a-In–Ga–Zn–O with cation ratio In:Ga:Zn = 2:3:1, O atom (neighbours In at 2.11 Å (which has 5 O), Ga at 2.14 Å (5 O), In at 2.20 Å (6 O), In at 2.36 Å (4 O); 3.3 Å from the defect) at an O vacancy holding one H (charge 0; as H on metal; the missing O was bonded to 1 In and 2 Ga; nearest metals In at 1.8 Å, Ga at 1.9 Å, Ga at 2.4 Å, Zn at 2.8 Å and In at 3.0 Å) by r2SCAN (remark: not checked against measurements; a learned potential made the glass; this form is never the stable one in HSE06) -> oxygen-17 isotropic hyperfine coupling (HFC) -70.0 MHz, principal ¹⁷O hyperfine coupling constant of smallest magnitude -57.5 MHz, intermediate-magnitude principal value of the ¹⁷O hyperfine tensor -57.8 MHz, principal value of A(¹⁷O) with the largest magnitude -94.8 MHz
a-In–Ga–Zn–O with cation ratio In:Ga:Zn = 1:3:2, O atom (neighbours Ga at 1.84 Å (which has 4 O), Ga at 1.87 Å (3 O), Zn at 2.00 Å (4 O); 2.95 Å from the defect) at an O vacancy (charge +1; the missing O was bonded to 2 Ga and 2 Zn; nearest metals Zn at 1.4 Å, Ga at 1.8 Å, Zn at 2.3 Å, Ga at 2.3 Å and Ga at 3.4 Å) by LAK on r2SCAN geometries (remark: not checked against measurements; a learned potential made the glass; this form is never the stable one in HSE06) -> oxygen-17 isotropic hyperfine coupling (HFC) -48.2 MHz, principal ¹⁷O hyperfine coupling constant of smallest magnitude -37.7 MHz, intermediate-magnitude principal value of the ¹⁷O hyperfine tensor -37.8 MHz, principal value of A(¹⁷O) with the largest magnitude -69.2 MHz
InGaZnO₄ (amorphous, quench rate = 3 K/ps), O atom (neighbours Zn at 1.88 Å (which has 3 O), In at 2.10 Å (5 O), In at 2.17 Å (4 O); 4.32 Å from the defect) at an O vacancy holding one H (charge 0; as H on metal; the missing O was bonded to 1 In, 1 Ga and 1 Zn; nearest metals Zn at 1.7 Å, In at 2.0 Å, Ga at 2.4 Å, Ga at 3.4 Å and Ga at 3.6 Å) by HSE06 on r2SCAN geometries (remark: not checked against measurements; a learned potential made the glass; this form is never the stable one in HSE06) -> oxygen-17 isotropic hyperfine coupling (HFC) -77.0 MHz, principal ¹⁷O hyperfine coupling constant of smallest magnitude -62.0 MHz, intermediate-magnitude principal value of the ¹⁷O hyperfine tensor -63.0 MHz, principal value of A(¹⁷O) with the largest magnitude -106 MHz
a-In–Ga–Zn–O with cation ratio In:Ga:Zn = 1:1:2, O atom (neighbours Ga at 1.85 Å (which has 3 O), Zn at 2.00 Å (4 O), Zn at 2.12 Å (5 O), In at 2.26 Å (6 O); 3.03 Å from the defect) at an O vacancy (charge +1; the missing O was bonded to 2 In, 1 Ga and 1 Zn; nearest metals Ga at 1.9 Å, In at 2.1 Å, Zn at 2.5 Å, In at 2.7 Å and Ga at 3.0 Å) by r2SCAN (remark: not checked against measurements; a learned potential made the glass; this form is never the stable one in HSE06) -> oxygen-17 isotropic hyperfine coupling (HFC) -38.8 MHz, principal ¹⁷O hyperfine coupling constant of smallest magnitude -30.4 MHz, intermediate-magnitude principal value of the ¹⁷O hyperfine tensor -30.5 MHz, principal value of A(¹⁷O) with the largest magnitude -55.5 MHz
amorphous indium-zinc oxide (1:5 In:Zn), O atom (neighbours Zn at 1.91 Å (which has 4 O), Zn at 1.91 Å (4 O), In at 2.07 Å (6 O); H at 2.29 Å; 2.29 Å from the defect) at interstitial H (charge 0; as H on metal; nearest metals Zn at 1.8 Å, In at 2.0 Å, Zn at 2.8 Å, Zn at 2.9 Å and Zn at 3.0 Å) by r2SCAN (remark: a learned potential made the glass; the structure isn't a minimum in HSE06; this form is never the stable one in HSE06) -> oxygen-17 isotropic hyperfine coupling (HFC) -35.8 MHz, principal ¹⁷O hyperfine coupling constant of smallest magnitude -13.3 MHz, intermediate-magnitude principal value of the ¹⁷O hyperfine tensor -13.6 MHz, principal value of A(¹⁷O) with the largest magnitude -80.4 MHz
amorphous gallium-zinc oxide (5:1 Ga:Zn), O atom (neighbours Ga at 1.83 Å (which has 4 O), Ga at 1.88 Å (4 O), Ga at 1.94 Å (3 O); 2.7 Å from the defect) at an O vacancy (charge +1; the missing O was bonded to 3 Ga; nearest metals Ga at 1.8 Å, Ga at 1.9 Å, Ga at 2.9 Å, Zn at 3.7 Å and Ga at 3.7 Å) by HSE06 on r2SCAN geometries (remark: not checked against measurements; a learned potential made the glass; this form is never the stable one in HSE06) -> oxygen-17 isotropic hyperfine coupling (HFC) -93.0 MHz, principal ¹⁷O hyperfine coupling constant of smallest magnitude -84.0 MHz, intermediate-magnitude principal value of the ¹⁷O hyperfine tensor -84.0 MHz, principal value of A(¹⁷O) with the largest magnitude -110 MHz
amorphous gallium-zinc oxide (1:5 Ga:Zn), O atom (neighbours Ga at 1.87 Å (which has 3 O), Zn at 2.04 Å (4 O), Zn at 2.04 Å (4 O), Zn at 2.14 Å (4 O); 3.43 Å from the defect) at an O vacancy (charge +1; the missing O was bonded to 1 Ga and 3 Zn; nearest metals Ga at 1.7 Å, Zn at 1.8 Å, Zn at 2.8 Å, Zn at 2.8 Å and Zn at 3.1 Å) by HSE06 on r2SCAN geometries (remark: not checked against measurements; a learned potential made the glass; this form is never the stable one in HSE06) -> oxygen-17 isotropic hyperfine coupling (HFC) -37.0 MHz, principal ¹⁷O hyperfine coupling constant of smallest magnitude -26.2 MHz, intermediate-magnitude principal value of the ¹⁷O hyperfine tensor -26.5 MHz, principal value of A(¹⁷O) with the largest magnitude -58.3 MHz
amorphous indium-gallium oxide (1:5 In:Ga), O atom (neighbours Ga at 1.78 Å (which has 3 O), Ga at 1.91 Å (4 O), Ga at 2.11 Å (5 O); 2.77 Å from the defect) at an O vacancy holding two H (charge +1; as H2; the missing O was bonded to 1 In and 2 Ga; nearest metals Ga at 1.9 Å, Ga at 2.2 Å, In at 2.4 Å, Ga at 3.3 Å and Ga at 3.6 Å) by HSE06 on r2SCAN geometries (remark: not checked against measurements; a learned potential made the glass; this form is never the stable one in HSE06) -> oxygen-17 isotropic hyperfine coupling (HFC) -15.6 MHz, principal ¹⁷O hyperfine coupling constant of smallest magnitude -9.7 MHz, intermediate-magnitude principal value of the ¹⁷O hyperfine tensor -9.9 MHz, principal value of A(¹⁷O) with the largest magnitude -27.2 MHz
amorphous In-Ga-Zn oxide (In:Ga:Zn = 1:1:4), O atom (neighbours Zn at 2.02 Å (which has 3 O), In at 2.05 Å (4 O), In at 2.07 Å (5 O); 2.37 Å from the defect) at an O vacancy holding two H (charge +1; as two H on metals; the missing O was bonded to 1 In and 3 Zn; nearest metals Zn at 1.8 Å, Zn at 1.9 Å, Zn at 2.1 Å, In at 2.6 Å and Ga at 3.2 Å) by HSE06 on r2SCAN geometries (remark: a learned potential made the glass; this form is never the stable one in HSE06) -> oxygen-17 isotropic hyperfine coupling (HFC) -46.2 MHz, principal ¹⁷O hyperfine coupling constant of smallest magnitude -29.6 MHz, intermediate-magnitude principal value of the ¹⁷O hyperfine tensor -29.9 MHz, principal value of A(¹⁷O) with the largest magnitude -79.1 MHz
amorphous indium-gallium oxide (1:1 In:Ga), O atom (neighbours Ga at 1.94 Å (which has 3 O), Ga at 2.08 Å (5 O), In at 2.24 Å (6 O), In at 2.26 Å (6 O); 2.79 Å from the defect) at an O vacancy holding two H (charge +1; as H2; the missing O was bonded to 1 In and 2 Ga; nearest metals Ga at 1.8 Å, In at 2.1 Å, Ga at 3.0 Å, Ga at 3.0 Å and Ga at 3.2 Å) by r2SCAN (remark: not checked against measurements; a learned potential made the glass; it may ionize in a larger cell; this form is never the stable one in HSE06) -> oxygen-17 isotropic hyperfine coupling (HFC) -44.8 MHz, principal ¹⁷O hyperfine coupling constant of smallest magnitude -38.1 MHz, intermediate-magnitude principal value of the ¹⁷O hyperfine tensor -38.3 MHz, principal value of A(¹⁷O) with the largest magnitude -58.1 MHz
a-In–Ga–Zn–O with cation ratio In:Ga:Zn = 4:2:3, O atom (neighbours Zn at 1.99 Å (which has 4 O), In at 2.06 Å (4 O), In at 2.18 Å (6 O), In at 2.18 Å (6 O); 3.22 Å from the defect) at an O vacancy (charge +1; the missing O was bonded to 3 In and 1 Zn; nearest metals Zn at 2.0 Å, In at 2.1 Å, In at 2.6 Å, In at 3.1 Å and Zn at 3.6 Å) by LAK on r2SCAN geometries (remark: not checked against measurements; a learned potential made the glass; it may ionize in a larger cell; this form is never the stable one in HSE06) -> oxygen-17 isotropic hyperfine coupling (HFC) -37.9 MHz, principal ¹⁷O hyperfine coupling constant of smallest magnitude -30.9 MHz, intermediate-magnitude principal value of the ¹⁷O hyperfine tensor -31.2 MHz, principal value of A(¹⁷O) with the largest magnitude -51.7 MHz
amorphous Ga₂O₃, O atom (neighbours Ga at 1.82 Å (which has 4 O), Ga at 1.83 Å (4 O); H at 2.03 Å; 2.03 Å from the defect) with the most spin in its sphere at interstitial H (charge 0; as H on metal; nearest metals Ga at 1.8 Å, Ga at 2.2 Å, Ga at 2.6 Å, Ga at 2.8 Å and Ga at 3.4 Å) by HSE06 on r2SCAN geometries (remark: a learned potential made the glass; this form is never the stable one in HSE06) -> oxygen-17 isotropic hyperfine coupling (HFC) -26.0 MHz, principal ¹⁷O hyperfine coupling constant of smallest magnitude 39.0 MHz, intermediate-magnitude principal value of the ¹⁷O hyperfine tensor 40.0 MHz, principal value of A(¹⁷O) with the largest magnitude -156 MHz
a-In–Ga–Zn–O with cation ratio In:Ga:Zn = 2:1:1, O atom (neighbours Zn at 1.95 Å (which has 4 O), In at 2.27 Å (4 O), In at 2.30 Å (6 O), In at 2.35 Å (6 O); 3.31 Å from the defect) at an O vacancy (charge +1; the missing O was bonded to 2 In and 1 Ga; nearest metals In at 2.0 Å, In at 2.1 Å, Ga at 2.8 Å, Zn at 3.7 Å and Ga at 3.8 Å) by LAK on r2SCAN geometries (remark: not checked against measurements; a learned potential made the glass; this form is never the stable one in HSE06) -> oxygen-17 isotropic hyperfine coupling (HFC) -41.8 MHz, principal ¹⁷O hyperfine coupling constant of smallest magnitude -31.5 MHz, intermediate-magnitude principal value of the ¹⁷O hyperfine tensor -31.8 MHz, principal value of A(¹⁷O) with the largest magnitude -62.0 MHz
amorphous Ga-Zn oxide (Ga:Zn = 1:2), O atom (neighbours Ga at 1.85 Å (which has 4 O), Zn at 1.95 Å (4 O), Zn at 1.97 Å (4 O); 4.94 Å from the defect) at an O vacancy holding one H (charge 0; as H on metal; the missing O was bonded to 4 Zn; nearest metals Zn at 1.7 Å, Zn at 2.0 Å, Zn at 2.3 Å, Zn at 2.7 Å and Zn at 3.2 Å) by r2SCAN (remark: not checked against measurements; a learned potential made the glass; it may ionize in a larger cell; this form is never the stable one in HSE06) -> oxygen-17 isotropic hyperfine coupling (HFC) -71.4 MHz, principal ¹⁷O hyperfine coupling constant of smallest magnitude -62.2 MHz, intermediate-magnitude principal value of the ¹⁷O hyperfine tensor -62.3 MHz, principal value of A(¹⁷O) with the largest magnitude -89.9 MHz
amorphous gallium-zinc oxide (2:1 Ga:Zn), O atom (neighbours Ga at 1.77 Å (which has 3 O), Zn at 1.96 Å (5 O), Zn at 1.99 Å (4 O); 2.62 Å from the defect) at an O vacancy holding two H (charge +1; as two H on metals; the missing O was bonded to 2 Ga and 1 Zn; nearest metals Zn at 1.8 Å, Ga at 1.9 Å, Ga at 2.2 Å, Ga at 3.0 Å and Ga at 3.3 Å) by LAK on r2SCAN geometries (remark: a learned potential made the glass; the structure isn't a minimum in HSE06; this form is never the stable one in HSE06) -> oxygen-17 isotropic hyperfine coupling (HFC) -19.4 MHz, principal ¹⁷O hyperfine coupling constant of smallest magnitude -2.4 MHz, intermediate-magnitude principal value of the ¹⁷O hyperfine tensor -2.7 MHz, principal value of A(¹⁷O) with the largest magnitude -53.2 MHz
amorphous indium-gallium oxide (1:2 In:Ga), O atom (neighbours Ga at 1.84 Å (which has 4 O), Ga at 1.85 Å (4 O), In at 2.20 Å (4 O); 3.03 Å from the defect) at an O vacancy (charge +1; the missing O was bonded to 1 In and 2 Ga; nearest metals Ga at 1.7 Å, In at 2.1 Å, Ga at 2.5 Å, In at 3.1 Å and Ga at 3.6 Å) by HSE06 on r2SCAN geometries (remark: not checked against measurements; a learned potential made the glass; this form is never the stable one in HSE06) -> oxygen-17 isotropic hyperfine coupling (HFC) -81.0 MHz, principal ¹⁷O hyperfine coupling constant of smallest magnitude -67.0 MHz, intermediate-magnitude principal value of the ¹⁷O hyperfine tensor -68.0 MHz, principal value of A(¹⁷O) with the largest magnitude -107 MHz